Simulation summary

SrEuSi3Ge (Imm2) | r²SCAN | density of electronic states g(E) within roughly 0.4 eV on either side of the Fermi level 0.921 states/eV per atom | spin polarization P close to the Fermi level 72.82 % | maximum site-projected spin moment 6.449 μB